First-principles data

We ran r2SCAN+rVV10 on SnY6Sb2Te3 in C2/m, monoclinic and found that its average QTAIM charge of Y is 1.70 e, its average QTAIM charge of Sn is -2.03 e, its average QTAIM charge of Sb is -1.86 e and its average QTAIM charge of Te is -1.48 e. When Ag3PdMg4 in P4/mmm, tetragonal is calculated with DFT (r2SCAN), the unscreened Drude plasma energy is 7.75 eV, the smallest principal Drude plasma energy ħω_p is 6.98 eV, the lowest plasmon energy ħω_pl is 7.81 eV, the quasi-static Q_LSPR (−ε1/ε2) at 633 nm is 1.1, the solar absorptance αs (opaque) is 17 % and the daylight transmittance of a 10 nm film is 31 %.